Simulation summary

| Formula | Space group | System | Theory | Remark | Result |
|---|---|---|---|---|---|
| InGaZnO4 | P2/m | Al on Ga's site next to a vacancy of O, Ga and Zn ordered in rows, charge +2, on the O site with 1 Ga at 1.94 Å and 3 In at 2.21 to 2.23 Å, atom: Al with 4 O at 1.73 to 1.81 Å, part of the defect | r²SCAN | - | ground-state q$_{Bader}$(Al) 2.47 e |
| alpha-quartz SiO$_{2}$ | - | Bi$_{\mathrm{Si}}$, spin state with total moment 1 μB for defect charge 0 and 0 μB for defect charge -1 | DD-r2SCAN | one vibration describes it poorly; such values missed their lab check | Huang–Rhys factor for lattice relaxation after the charge-state change -1 → 0, evaluated in charge state 0 46; effective vibrational quantum ħΩ at charge 0 along the generalized coordinate Q between charge states 0 and -1 27 meV; Huang–Rhys factor for lattice relaxation after the charge-state change 0 → -1, evaluated in charge state -1 42; effective vibrational quantum ħΩ at charge -1 along the generalized coordinate Q between charge states 0 and -1 31 meV; emission FWHM at 0 K for hole capture in charge state -1 0.50 eV |